PdPt4Rh3 (C2/m), Ag substituting for Rh (Ag_Rh) (next to 8 Pt and 4 Rh), on 1 of 12 sublattice sites by r2SCAN+D3(BJ) → substitution energy E_sub 0.31 eV
Mg3Zn5Se4Te4 (Pm), I substituting for Te (site 3 of 4), 1 in 8 by DFT-PBEsol → substitution energy E_sub 0.86 eV
CuAl2-type iron digermanide, Rh substituting for Ge (Rh_Ge), on 1 of 16 sublattice sites by PET-OMat-S (machine-learned potential) → substitution energy E_sub 0.06 eV
Sb2SSeTe, Ge substituting for Sb (site 4 of 6) in a sheet, 1 in 18 by DFT-PBEsol → substitution energy E_sub 0.43 eV
zinc-blende MgSe (F-43m), Ca substituting for Mg, 1 in 27 by MS-B86bl (remark: doubtful: it includes the strain energy of another functional's geometry) → substitution energy E_sub -0.74 eV
PtS (P42/mmc), Y substituting for Pt, 1 in 16 by r2SCAN-L (remark: doubtful: it includes the strain energy of another functional's geometry) → substitution energy E_sub -2.91 eV
indium antimonide, Sc substituting for In (Sc_In), on 1 of 16 sublattice sites by r2SCAN+D3(BJ) → substitution energy E_sub -0.67 eV
hafnium trisulfide (P2_1/m), Zn substituting for Hf (Zn_Hf), on 1 of 12 sublattice sites by HSE06+D3(BJ) (remark: doubtful: it includes the strain energy of another functional's geometry) → substitution energy E_sub 6.45 eV
kesterite Cu2ZnGeS4 (I-4), Se substituting for Ge, 1 in 4 by hybrid DFT (HSE06) (remark: doubtful: it includes the strain energy of another functional's geometry) → substitution energy E_sub 3.55 eV
Mg3CdO4 (Pmn21), Ga substituting for Cd, 1 in 4 by DFT-PBEsol → substitution energy E_sub -0.80 eV
PdRb2O2 (Cmc2_1), Ba substituting for Rb (Ba_Rb) (4-fold site), on 1 of 12 sublattice sites by hybrid DFT (HSE06) → substitution energy E_sub -0.68 eV
In4Ga2PAs5 (Pmm2), Ge substituting for As (site 3 of 5), 1 in 10 by DFT-PBEsol → substitution energy E_sub 1.05 eV
Bi3Zr4 (I-43d), Sn substituting for Bi (Sn_Bi), on 1 of 12 sublattice sites by DFT-PBEsol → substitution energy E_sub -0.45 eV
TlSbP2S6 (P21), In substituting for Tl, 1 in 4 by r2SCAN+rVV10 (remark: doubtful: it includes the strain energy of another functional's geometry) → substitution energy E_sub 0.47 eV
Sn5Ge2Si5 (Pm), Bi substituting for Sn (Bi_Sn) (next to 1 Ge and 3 Sn), on 1 of 10 sublattice sites by DFT (r2SCAN) → substitution energy E_sub 0.75 eV
Ti3Hf2N4 (P-3m1), Zr substituting for Ti (Zr_Ti) (3-fold site), on 1 of 12 sublattice sites by SevenNet-0 (machine-learned potential) → substitution energy E_sub 0.52 eV
PtPdNi6 (P4/mmm), In substituting for Pd, 1 in 4 by MACE-MPA-0 (machine-learned potential) → substitution energy E_sub -0.23 eV
Sn3GeSi2 (Cm), Pb substituting for Sn (site 2 of 6), 1 in 18 by PET-MAD-S 1.6 (machine-learned potential) → substitution energy E_sub 0.52 eV
Al7P4As3 (R3), Si substituting for P (Si_P) (site 2 of 2), on 1 of 12 sublattice sites by DFT (r2SCAN) → substitution energy E_sub 2.92 eV
L12 MnNi3 (Pm-3m), Mo substituting for Mn, 1 in 8 by r2SCAN+rVV10 (remark: doubtful: it includes the strain energy of another functional's geometry) → substitution energy E_sub 0.86 eV
V3Ag2S6Te (P-62m), Cu substituting for Ag (Cu_Ag), on 1 of 6 sublattice sites by OFR2 (remark: doubtful: it includes the strain energy of another functional's geometry) → substitution energy E_sub 0.44 eV
AuTi4AsN2 (P-6m2), Ge substituting for As (Ge_As), on 1 of 4 sublattice sites by DFT (r2SCAN) → substitution energy E_sub 0.72 eV
rutile SnO2 (P42/mnm), Br substituting for O, 1 in 16 by BEEF-vdW (remark: doubtful: it includes the strain energy of another functional's geometry) → substitution energy E_sub 4.28 eV
zirconium vanadate (Pa-3), As substituting for O (As_O) (next to 1 V), on 1 of 28 sublattice sites by vdW-DF-cx (remark: doubtful: it includes the strain energy of another functional's geometry) → substitution energy E_sub 5.82 eV
Ti4VAl2C3 (R3m), N substituting for C (site 2 of 3), 1 in 12 by PET-OMat-S (machine-learned potential) → substitution energy E_sub -2.00 eV
Sn2InNi3 (P6/mmm), Pb substituting for In (Pb_In), on 1 of 6 sublattice sites by DFT-PBEsol → substitution energy E_sub 0.72 eV
cadmium fluoride (P4_2/mnm), Zn substituting for Cd (Zn_Cd), on 1 of 8 sublattice sites by vdW-DF2 (remark: doubtful: it includes the strain energy of another functional's geometry) → substitution energy E_sub -0.43 eV
Na2NiH4 (I4/mmm), Zn substituting for Ni, 1 in 9 by DFT-PBEsol → substitution energy E_sub 0.86 eV
RuCa3NaO6 (R-3c), Ir substituting for Ru (Ir_Ru), on 1 of 4 sublattice sites by r2SCAN+rVV10 (remark: not the ground state) → substitution energy E_sub 1.33 eV
W5NbTa2 (P-4m2), Sc substituting for Nb (Sc_Nb), on 1 of 4 sublattice sites by DFT (r2SCAN) → substitution energy E_sub 1.23 eV
InAl5P4Sb2 (P3m1), Ga substituting for Al (site 1 of 5), 1 in 15 by DFT-PBEsol → substitution energy E_sub 0.39 eV
PdK3H5 (P4/mbm), Sr substituting for K (Sr_K) (10-fold site), on 1 of 12 sublattice sites by DFT (r2SCAN) → substitution energy E_sub 0.21 eV